First-principles data

HSE06 gives Cu2O (copper oxide) [Pn-3m] a calculated largest energy gap near the Fermi level of 2.048 eV and a calculated highest occupied to lowest unoccupied eigenvalue gap of 2.048 eV. Experimentally, Cu2O (Pn-3m) has a band gap of 2.2 eV (0 K).
PBEsol gives a neutral scandium antisite on the gallium site (ScGa) in Sc3GaN4 (scandium gallium nitride) [Cmmm] (calculated in a cell of 32 atoms) a calculated largest energy gap near the Fermi level of 0.243 eV and a calculated highest occupied to lowest unoccupied eigenvalue gap of 0.243 eV.